First-principles data

The reaction Hf(NEtMe)4 → C12H31HfN4* + H* (by C-H scission; Hf(NEtMe)4 = tetrakis(ethylmethylamido)hafnium) at a full inhibitor layer of butanal (bound by butanal → C4H7O* + ½ H2; 4.0 per nm²), less one molecule per cell, on bare tungsten(110) (lateral cell area: 1.48 nm²) was studied in r2SCAN+rVV10 (remark: not checked against measurements), where its transition-state energy relative to the separated reactants equals -0.26 eV, its Ea from the adsorbed state equals 0.86 eV and its change in transition-state energy due to the inhibitor (inhibited − uninhibited, most favorable site on each) equals 3.15 eV.

the gas-phase ion-pair formation e⁻ + GeMe2(OMe)2 → GeMe2(OMe)⁺ + OCH3⁻ + e⁻ was studied in PBE0-D3(BJ)//ωB97X-D3(BJ) (remark: not checked against measurements), where its Eth (thermochemical, 0 K) equals 8.76 eV.

An O atom (neighbours Zn at 1.88 Å (which has 3 O), Zn at 2.09 Å (4 O), In at 2.13 Å (5 O), In at 2.26 Å (6 O); 2.23 Å from the defect) at an O vacancy (charge +2; the missing O was bonded to 1 Ga and 2 Zn; nearest metals Zn at 1.9 Å, Zn at 2.1 Å, Ga at 2.6 Å, Ga at 3.1 Å and Zn at 3.2 Å) in amorphous InGaZnO_x (In/Ga/Zn molar ratio 1/1/2) was studied in LAK ΔSCF on r2SCAN geometries (remark: not checked against measurements; a learned potential made the glass; without the cell's charged background, about 0.2 eV higher per unit of positive charge), where its O 1s binding energy relative to the average for oxygen in the defect-free film equals 0.03 eV.

Within LDA on r2SCAN+rVV10 geometries, a tetragonal P4mm PbTiO₃(001) ferroelectric capacitor with Pt(001) electrodes under short-circuit boundary conditions (13 cation planes thick, ending in TiO2, fcc Pt strained to fit the film, abrupt single-domain model) (remark: the same calculation in HSE06 missed its lab check; a band edge is near the Fermi level in r2SCAN+rVV10, so carriers may spill into the film) is found to have an electron barrier height for polarization directed away from the interface of 0.58 eV, a conduction-band offset from the electrode Fermi level (P toward the interface) of 0.06 eV, a hole SBH at the interface on the tail side of the polarization vector of 1.04 eV and a hole barrier height for polarization directed toward the interface of 1.56 eV.

Within ωB97X-D3(BJ), gaseous Mo(NtBu)F2⁻ (doublet, anion of: (tert-butylimido)difluoromolybdenum) is found to have a ZPE correction of 3.529 eV.

gaseous GaF2Br⁺ (doublet, cation of: bromodifluorogallium) was studied in ωB97X-D3(BJ), where its ZPE correction equals 0.136 eV.

the reaction RuH2(PF3)* → RuH(PF3)* + H* on Ru(0001) was studied in harmonic transition-state theory on optB88-vdW//rev-vdW-DF2 (remark: the same calculation in rev-vdW-DF2 missed its lab check on barriers; a bond is so stretched that an adsorbate may be little more than its pieces; a ligand is bound by another atom than usual; the barrier may be too low, as DFT didn't follow the whole path), where its log₁₀(k_−1/s⁻¹), reverse step, per site with θ = 1 for each reacting adsorbate, T = 300 °C equals 8.1.

Within r²SCAN, an O atom (bonded to 1 In, 1 Ga and 2 Zn; 2.87 Å from the defect) at an O vacancy holding two H (charge +2; as one H on metal and a hydroxyl; the missing O was bonded to 3 Ga; nearest metals Ga at 1.6 Å, Ga at 2.1 Å, Ga at 2.7 Å, Ga at 2.9 Å and In at 3.4 Å) in amorphous InGaZnO₄ quenched at 3 K/ps (remark: not checked against measurements; a learned potential made the glass; includes a lasting rearrangement of the glass; without the cell's charged background, about 0.2 eV higher per unit of positive charge; with the core hole its sign may differ) is found to have an initial-state O 1s core-level shift (CLS) from the mean O binding energy in the defect-free film of 0.14 eV and a ΔEB(O 1s, initial state) with respect to the same site in the defect-free cell of -0.03 eV.

an extra O atom in amorphous Mo2C (in one cell, at the highest saddle of the easiest endless path, with nearby atoms Mo 1.96, Mo 1.99, Mo 2.16, C 2.24, Mo 2.40 Å away) was studied in r²SCAN (remark: a learned potential made the glass), where its O Bader charge equals -1.15 e, its approx. partial volume V_O equals 8.7 Å^3 and its maximum host-atom displacement (C atom) equals 1.69 angstrom.

one Na atom on free-standing pristine monolayer 1T-TiS2 was studied in rev-vdW-DF2 on r2SCAN+rVV10 geometries (remark: not checked against measurements), where its energy barrier for passing through the monolayer from the landing site equals 4.30 eV.

layered hexagonal (held flat) AlN with Ga on 50% of the cation sites (stress-free, one quasi-random Al24Ga24N48 cell) was studied in r2SCAN+rVV10 (remark: not checked against measurements), where its E − Ewz equals 394.5 meV per formula unit.

Within r²SCAN, chlorine displaced off-center from the aluminum lattice site in Pt2Al3 [No. 164] (Al(2d) site) is found to have a relaxation volume V_rel calculated with a supercell of 180 lattice sites of 10.5 Å^3, a minimum interatomic distance between the defect atom and Al of 2.33 angstrom, an off-center displacement of the Cl defect atom of 1.03 angstrom and a net atomic charge of the Cl defect atom from Bader analysis of -0.70 e.